DFT results

[DFT-PBE] Li₂RhGa(110) surface [No. 216], 4.2 Å thin film (remark: doubtful: it includes the strain energy of another functional's geometry): surface energy = 0.89 J m⁻²
[DFT-PBE] HfTiS₄(010) surface [No. 7], 6.0 Å thin film: surface energy = 0.29 J m⁻²